Crystal; Case; Method; Remark; Result
bare Ru(0001); "reaction [C6H15O3Si]* + Ru(tmm)(CO)3 → [C6H15O3Si]Ru(tmm)(CO)2* + CO (Ru(tmm)(CO)3 = tricarbonyl(trimethylenemethane)ruthenium) at a full inhibitor layer of trimethoxy(propyl)silane (bound by Si(nPr)(OMe)3 → SiC6H15O3* + ½ H2; 1.9 per nm²), 1.57 nm² cell"; optB88-vdW//r²SCAN+rVV10; "not checked against measurements; the separated products may be too high"; overall reaction energy, separated reactants to separated products 0.99 eV
the reaction NH3* + F* → NH2* + HF* on Mo(110) precovered with 7.1 F per nm²; 1.12 nm² cell; optB88-vdW//rev-vdW-DF2; "not checked against measurements; the layer rearranges into a higher form than its reference, and a lower one may exist; an adsorbed state may be short-lived"; reaction energy at infinite separation of the adsorbed species 0.84 eV